Computed values

According to r²SCAN+SOC, HfTi$_{2}$C (No. 65) has a volume per atom of 15.6 Å³ per atom. According to r²SCAN+SOC, La$_{2}$Ir$_{2}$Ga$_{3}$ (No. 12) has a volume per atom of 20.7 Å³ per atom. At the r²SCAN+SOC level, Zr$_{2}$N (No. 141) shows a volume per atom of 16.4 Å³ per atom. According to hybrid DFT (HSE06), Mo2W2Cr9 (R3m) has a volume per atom of 12.7 Å³ per atom. At the DFT-PBEsol level, NaReF6 (Fm-3m) shows a volume per atom of 18.3 Å³ per atom. According to DFT-PBEsol, NaVF4 (P21/c) has a volume per atom of 13.1 Å³ per atom. According to DFT-PBEsol, Cd$_{4}$Zn$_{6}$SeS$_{3}$Te$_{6}$ (No. 8) has a volume per atom of 27.0 Å³ per atom. At the PET-OMAD-S+D3(BJ) (machine-learned potential) level, Ir8Te3S9 (P1) shows a volume per atom of 16.8 Å³ per atom. According to PET-OMat-S (machine-learned potential), Mg$_{2}$AgPd$_{3}$Zn$_{2}$ (No. 69) has a volume per atom of 15.6 Å³ per atom. According to DFT (r2SCAN), Pd$_{2}$Pt (No. 2) has a volume per atom of 15.0 Å³ per atom. At the SevenNet-l3i5+D3(BJ) (machine-learned potential) level, Pb$_{2}$HfZr$_{5}$O$_{14}$ (No. 6) shows a volume per atom of 15.0 Å³ per atom. At the r²SCAN+rVV10 level, Rb2MgI4 (I4/mmm) shows a volume per atom of 42.7 Å³ per atom.